DFT results

Q: What does DFT-PBEsol give for the (001) face of bcc indium (11.2 Å slab)?
A: The mean distance to the nearest neighbour is 3.176 Å, the distance between the film's outermost nuclei is 9.000 Å and the shortest distance between two atoms is 3.171 Å.

Task: estimate the PW91 result for a sheet of vulcanite (CuTe) [Pmmn] (3 layers).
Answer: work function 4.39 eV

Task: estimate the DFT-PBE result for the (11-20) surface of Cd2SeTe [P3m1] (9.1 Å film).
Answer: ionization potential 5.59 eV

Task: estimate the DFT-PBE result for Ga substituting for Pb in SrPbTi2O6 [I4mm] (1 in 4).
Answer: substitution energy 0.79 eV